r2SCAN run on monoclinic Ta₆S, helium interstitial (remark: in a cell of 28 atoms) finished: binding energy E_b of one inserted He atom = -2.95 eV, partial atomic volume of a single added He atom = 6.0 Å^3
r2SCAN run on cubic NiIrP₆ (No. 201), helium interstitial finished: binding energy E_b of one inserted He atom = -0.14 eV, partial atomic volume of a single added He atom = 0.9 Å^3, change in total magnetic moment of the cell on adding one He atom = 0.02 Bohr magnetons
r2SCAN run on trirutile magnesium ditantalate, helium interstitial (remark: in a cell of 18 atoms) finished: binding energy E_b of one inserted He atom = -1.41 eV, partial atomic volume of a single added He atom = 2.4 Å^3
r2SCAN run on trigonal Hf₁₀Ga₇ (No. 162), helium interstitial (remark: in a cell of 17 atoms) finished: binding energy E_b of one inserted He atom = -1.76 eV, partial atomic volume of a single added He atom = 4.4 Å^3